| Compound | Symmetry | Theory | Direct absorption onset at α = 1 μm⁻¹ [eV] | Computed absorption onset energy minus bandgap [eV] | Direct absorption onset at α = 10 μm⁻¹ [eV] | Direct absorption coefficient at 589 nm [per μm] | Ideal PCE at 0.5 μm absorber thickness (direct transitions only) [%] |
|---|---|---|---|---|---|---|---|
| rhombohedral TaBiBa2O6 | - | r2SCAN shifted to the HSE06 gap | 3.67 | 0.06 | 4.25 | 0.00 | 0.6 |
| RbBiBe2F8 (rubidium bismuth beryllium fluoride) | No. 155 | r2SCAN shifted to the HSE06 gap | 7.05 | 0.00 | 7.09 | 0.00 | 0.0 |
| CsK3Bi2O5 | Cm | r2SCAN shifted to the HSE06 gap | 4.21 | 0.26 | 4.29 | 0.00 | 0.0 |
| C9H4Br3N | P21/c | r2SCAN+rVV10 shifted to the HSE06 gap | 3.61 | 0.00 | 3.64 | 0.00 | 0.9 |
| TlSrPuBr6 (thallium strontium plutonium bromide) | No. 163 | r2SCAN+rVV10 shifted to the HSE06 gap | 3.66 | 0.31 | 5.72 | 0.00 | 0.3 |
| C20H25NO4 | No. 1 | r2SCAN+rVV10 shifted to the HSE06 gap | 3.88 | 0.05 | 3.88 | 0.00 | 0.1 |
| AgLi2PO4 | No. 121 | r2SCAN shifted to the HSE06 gap | 5.17 | 1.22 | 6.65 | 0.00 | 0.0 |
| CuClF2 | No. 2 | r2SCAN+rVV10 shifted to the HSE06 gap | 3.54 | 0.53 | 3.90 | 0.00 | 2.3 |
| C10H11BrN3O3Re | No. 2 | r2SCAN+rVV10 shifted to the HSE06 gap | 4.48 | 0.07 | 4.57 | 0.00 | 0.0 |
| Al3BC3 | P63cm | r2SCAN shifted to the HSE06 gap | 3.54 | 0.97 | 4.45 | 0.00 | 1.2 |
| RbTlCl2 (rubidium thallium chloride) | No. 123 | r2SCAN shifted to the HSE06 gap + SOC | 3.37 | 0.72 | 4.16 | 0.00 | 1.5 |
| C12H16N2OS | No. 2 | r2SCAN+rVV10 shifted to the HSE06 gap | 4.49 | 0.31 | 4.64 | 0.00 | 0.0 |
| CuH10As4O16 | P-1 | r2SCAN+rVV10 shifted to the HSE06 gap | 4.83 | 0.23 | 6.11 | 0.00 | 0.0 |
| KAmS2O8 | No. 2 | r2SCAN shifted to the HSE06 gap | 3.47 | 0.03 | 5.75 | 0.00 | 1.1 |
| γ-CaP2O6 | - | r2SCAN shifted to the HSE06 gap | 8.24 | 0.58 | 9.20 | 0.00 | 0.0 |
| PbClF | No. 62 | r2SCAN shifted to the HSE06 gap + SOC | 4.57 | 0.22 | 4.68 | 0.00 | 0.0 |